crystal & case & method & remark & result \\
\hline
amorphous multicomponent oxide with In, Ga and Zn cations in a mole ratio of 2:3:1 & pristine & LAK on r²SCAN geometries & such values missed their lab check; a learned potential made the glass & ¹⁷O ⟨abs(C_Q)⟩ (mean over 8 quenched cells) 3.89 MHz; average absolute oxygen-17 quadrupole coupling constant C_Q (smallest of 8 quenched samples) 3.68 MHz; site-averaged absolute NQCC (C_Q) of O-17, maximum among 8 quenched structures 4.07 MHz; 1σ variation of the mean ¹⁷O C_Q magnitude across 8 quenched samples 0.14 MHz; average absolute ⁶⁷Zn quadrupole coupling constant C_Q over 8 quenched models 21.8 MHz; minimum mean magnitude of the ⁶⁷Zn nuclear quadrupole coupling constant C_Q over 8 quenched samples 19.5 MHz \\
amorphous multicomponent oxide with In, Ga and Zn cations in a mole ratio of 5:1:6 & pristine & DFT-r2SCAN & such values missed their lab check; a learned potential made the glass & ¹⁷O ⟨abs(C_Q)⟩ (mean over 7 quenched cells) 2.94 MHz; average absolute oxygen-17 quadrupole coupling constant C_Q (smallest of 7 quenched samples) 2.65 MHz; site-averaged absolute NQCC (C_Q) of O-17, maximum among 7 quenched structures 3.06 MHz; 1σ variation of the mean ¹⁷O C_Q magnitude across 7 quenched samples 0.15 MHz; average absolute ⁶⁷Zn quadrupole coupling constant C_Q over 7 quenched models 20.7 MHz; minimum mean magnitude of the ⁶⁷Zn nuclear quadrupole coupling constant C_Q over 7 quenched samples 20.1 MHz \\